First-principles data

Compound, System, Method, Shortest Pd-Pd bond distance [Å], Longest Pd–Pd bond length [Å], Surface–adsorbate Pd–N bond length [Å]
bare Pd(111) surface, "surface Pd atom (bonded to 9 Pd, and to N of the adsorbate; 0.1 Å above the adsorbate-free surface's top heavy atom) beside intact adsorbed pyridine, 0.95 nm⁻² coverage", r2SCAN+rVV10, 2.76, 2.84, 2.14